{"formula": "OH-terminated m-HfO2(-111) (terminal OH: 2.3 nm⁻², bridging OH: 2.3 nm⁻²)", "case": "surface Hf atom (bonded to 6 O and H; 1.6 Å below the adsorbate-free surface's top heavy atom) beside the adsorbed product of the step O-SiH2(NHtBu)* + H2O → O-SiH2(OH)* + tBuNH2 (earlier: SiH2(NHtBu)2 binds at O-H and loses NHtBu as tBuNH2), coverage 0.76 per nm²", "xc": "HSE06 ΔSCF on r²SCAN+rVV10 geometries", "remark": "its lab check passed, but had no case like this; its calibration, in a metal, may not carry over; the product may have lower forms; less sure for a transition metal in a compound", "Hf 4f7/2 core-level binding energy (CLBE, from the surface's pre-adsorption vacuum level, aligned to one measured peak) [eV]": 21.34}